Mo2Zr Laves phase, orientation-averaged, single crystal, diffuse surface scattering (p = 0)
functional: PBEsol + a Boltzmann size-effect model
remark: not checked against measurements; its bulk resistivity comes from a calculation that missed its lab check
film resistivity ρ at t = 5 nm, T = 295 K: 23.3 micro-ohm cm
film resistivity ρ at t = 10 nm, T = 295 K: 18.0 micro-ohm cm
film resistivity ρ at t = 20 nm, T = 295 K: 15.2 micro-ohm cm
film resistivity ρ at t = 50 nm, T = 295 K: 13.5 micro-ohm cm

Si(111) with a monolayer of H (one on each outermost Si atom), etch step (*Si)SiBr3 + HCl(g) → *SiH + SiBr3Cl(g) (HCl breaking the last Si-Si back bond), cell area 1.15 nm²
functional: HSE06-D3(BJ)//r2SCAN+rVV10 with a ωB97M-V cluster correction
remark: not checked against measurements
reactant adsorption energy (negative if bound): -0.21 eV
E_rxn (non-interacting products minus non-interacting reactants): -0.27 eV
reaction energy from separated reactants to adsorbed products: -0.58 eV
energy required to desorb the volatile reaction product: 0.31 eV

underdense amorphous InGaZnO4 of density 4.75 g/cm³, O vacancy holding one H (charge 0; with one electron trapped on metals)
functional: LAK on r2SCAN geometries
remark: not checked against measurements; a learned potential made the glass; such forms are almost never the stable ones; some sites may ionize in a larger cell
σ of the entire EPR pattern (In, Ga and H hfs), avg. of 12 sites: 489.4 mT
square root of the second central moment of the full In, Ga and H EPR hyperfine pattern, minimum over 12 sites: 72.3 mT
largest overall EPR linewidth (standard deviation) from In, Ga and H hyperfine interactions across 12 sites: 813.0 mT
1σ spread over 12 sites in the rms width of the full EPR spectrum due to In, Ga and H hyperfine splittings: 264.6 mT

scission of surface-bound SiF(CH3)2 into surface-bound SiFCH3 and CH3 on Mo(110)
functional: r2SCAN+rVV10//rev-vdW-DF2
remark: not checked against measurements
reaction energy relative to isolated adsorbed species, without coadsorbate interactions: -0.31 eV